## amorphous Ga-Zn oxide (Ga:Zn = 2:1), O atom (bonded to 2 Ga and 1 Zn; 3.44 Å from the defect) at an O vacancy (charge +2; the missing O was bonded to 2 Ga and 1 Zn; nearest metals Zn at 2.4 Å, Ga at 2.5 Å, Ga at 2.8 Å, Ga at 2.9 Å and Zn at 3.3 Å)
LAK on r2SCAN geometries results
remark: such values missed their lab check; a learned potential made the glass
¹⁷O QCC (C_Q): -3.72 MHz

## gaseous CoCl2(NMe3), name: dichloro(trimethylamine)cobalt
binary-encounter-Bethe (BEB) theory on G0W0 levels//ωB97X-D3(BJ) results
remark: not checked against measurements
σ_ion (total, electron impact, 70 eV): 20.6 Å²
σ_ion (total, electron impact, 100 eV): 20.4 Å²
σ_ion (total, electron impact, 200 eV): 16.8 Å²
σ_ion (total, electron impact, 500 eV): 10.2 Å²
σ_ion (total, electron impact, 1000 eV): 6.32 Å²

## acetylacetone (enol) adsorbed on Ge(110), with one H on each top Ge atom, coverage 0.74 per nm², intact
r2SCAN+rVV10 results
nearest nonbonded approach of adsorbate C to surface H: 2.66 Å

## m-hafnium dioxide, complex of interstitial Li and Mg incorporated on the Hf sublattice, charge 0, spin 1/2, about C1 symmetry, nucleus: O with 3 Hf at 2.03 to 2.15 Å, 2.83 Å from the atom with the most spin
PBEsol on HSE06 geometries results
remark: this charge is never the stable one
Fermi contact hyperfine coupling a_iso of ¹⁷O: -3.83 MHz
¹⁷O dipolar hyperfine coupling T (A∥ = a_iso + 2T): -9.36 MHz
electric quadrupole interaction constant eQV_zz/h of O-17: -1.01 MHz
atomic spin population (Voronoi partitioning): 0.059 electrons

## cubic gallium(III) phosphide, interstitial C, charge +1, 1 unpaired electron
r²SCAN results
C–P distance to the 2 nearest P neighbors: 1.77 Å
radial force constant kr between C and each of its 2 nearest P neighbours: 15.5 eV/Å²
shortest C–Ga interatomic distance: 1.91 Å
spring constant for stretching between carbon and the closest gallium atom: 15.8 eV/Å²

## Rh substituting for one Nb atom at a depth of 4.1 Å in Si-terminated NbSi2(10-12)
rev-vdW-DF2 results
Rh height above the topmost atoms of the clean surface: -4.20 Å
shift of Rh from its lattice site: 0.09 Å
nearest Rh–Si separation: 2.58 Å
QTAIM charge of Rh: -0.68 e
maximal displacement magnitude among host atoms: 0.12 Å

## argutite (germanium oxide), Au incorporated on the Ge sublattice, charge 0, spin 1/2, about C2h symmetry, nucleus: Au with 6 O at 1.96 to 2.10 Å, part of the defect and with the most spin
PBEsol on HSE06 geometries results
remark: transition-metal guests' couplings missed their lab check; the orbital term is left out, and may be large
isotropic hyperfine parameter a for ¹⁹⁷Au: -76.8 MHz
axial hyperfine constant b of the ¹⁹⁷Au nucleus (where A∥ = a + 2b): 18.3 MHz

## TiN(111), with a full layer of NH in the places of the next N, O atom (bonded to C and Hf; accepting an H bond from N; one of 4 alike) of intact adsorbed Hf(OMe)4, coverage 1.08 per nm²
r2SCAN ΔSCF on r2SCAN+rVV10 geometries results
remark: its lab check passed, but had no case like this; an idealized termination; the hole is probably overscreened in this small cell
O 1s core-level binding energy relative to EF (calibrated against one experimental peak): 530.67 eV

## gas-phase dissociative ionization e⁻ + YH(tBu)2 → Y(tBu)2⁺ (rearranged) + H + 2 e⁻
ωB97M-V//ωB97X-D3(BJ) results
remark: not checked against measurements
Eth (thermochemical, 0 K): 8.01 eV

## substitutional nitrogen (N_O) near the interface in an amorphous Al2O3-on-InGaZn4O7 stack, both layers amorphous, 2.2 Å into the amorphous InGaZn4O7 from interface 1
HISS results
remark: one site in one model; a metastable level in HSE06; includes a wider rearrangement of the stack; the same calculation in HSE06 missed its lab check
+4/+3 trap level above the valence band edge of amorphous InGaZn4O7: 2.40 eV
+3/+2 trap level above the valence band edge of amorphous InGaZn4O7: 1.49 eV

## a-Ga-Zn-O (cation ratio Ga:Zn = 1:5), Zn atom (bonded to 4 O; 3.09 Å from the defect) at interstitial H (charge +1; as a hydroxyl; nearest metals Ga at 2.4 Å, Zn at 2.4 Å, Zn at 2.5 Å, Ga at 2.6 Å and Zn at 2.7 Å)
r²SCAN results
remark: not checked against measurements; a learned potential made the glass; without the cell's charged background, about 0.2 eV higher per unit of positive charge; with the core hole its sign may differ
Zn 1s BE shift (initial state only) vs. mean Zn BE of the defect-free film: -0.08 eV
defect-induced initial-state shift in the Zn 1s binding energy of the same atom: 0.04 eV

## otherwise clean GaN(10-10), strained by +1.5% in its plane, reaction H* + H* → H2(g) (recombinative desorption) at two bonded surface atoms (Ga-H and N-H), 1.35 nm² cell
transition-state theory on HSE06-D3(BJ)//r2SCAN+rVV10 results
remark: r2SCAN+rVV10 missed its lab check on barriers
base-10 logarithm of the barrier-crossing rate constant in s⁻¹ at 700 °C: 1.2
base-10 logarithm of the barrier-crossing rate constant in s⁻¹ at 900 °C: 3.3
base-10 logarithm of the barrier-crossing rate constant in s⁻¹ at 1100 °C: 4.8

## amorphous Ga-Zn oxide (Ga:Zn = 5:1), O atom (neighbours Ga at 1.82 Å (which has 4 O), Ga at 1.86 Å (4 O), Zn at 2.03 Å (4 O)), defect-free, quenched sample 8
LAK ΔSCF on r2SCAN geometries results
remark: not checked against measurements; a learned potential made the glass
core-electron binding energy shift ΔCEBE of O 1s from the O mean in the defect-free film: 0.12 eV

## reactant complex of the gas-phase ligand exchange TiCpCl3 + Al(CH3)3 → Ti(CH3)Cl3 + Al(CH3)2Cp, singlet
PBE0-D3(BJ)//ωB97X-D3(BJ) results
remark: not checked against measurements
enthalpy relative to the separated reactants at 298 K: -39.3 kJ mol⁻¹

## an extra Rh atom in amorphous Na2Si2O5, charge +3, mean over cells' lowest sites
r²SCAN results
remark: this method missed its lab check; a learned potential made the glass
dNN of Rh: 1.92 Å

## CaTiO3 perovskite with 2 Na on Ca sites and 1 oxygen vacancy per 8 f.u., lowest arrangement found, stress-free, space group P1
DD-PBE0 on r2SCAN+rVV10 geometries results
remark: not checked against measurements
computed energy band gap: 4.0 eV